First-principles data

Within r2SCAN, from the optical spectrum, orthorhombic Sc$_6$Fe$_2$Al [Immm] is found to have a free-carrier plasma frequency ω$_p$ of 1.62 eV.

RhCu2Al7 [P4/mnc] was studied in r2SCAN, from the optical spectrum, where its free-carrier plasma frequency ω$_p$ equals 3.50 eV.

monoclinic Sc$_5$GeSe$_5$ [C2/m] was studied in r2SCAN, from the optical spectrum, where its free-carrier plasma frequency ω$_p$ equals 2.82 eV.

Co2ZnSi [P4/mmm] was studied in r2SCAN, from the optical spectrum, where its free-carrier plasma frequency ω$_p$ equals 4.29 eV.

tetragonal Sr$_2$Zn$_7$Al [P$\bar{4}$m2] was studied in r2SCAN, from the optical spectrum, where its free-carrier plasma frequency ω$_p$ equals 5.66 eV.

Within r2SCAN, from the optical spectrum, rhombohedral La$_4$ZrN$_4$ [R$\bar{3}$m] is found to have a free-carrier plasma frequency ω$_p$ of 3.57 eV.

Fe8Ga [R-3] was studied in r2SCAN, from the optical spectrum, where its free-carrier plasma frequency ω$_p$ equals 5.59 eV.

Within r2SCAN, from the optical spectrum, delta-MoN [P6$_3$mc] is found to have a free-carrier plasma frequency ω$_p$ of 3.41 eV.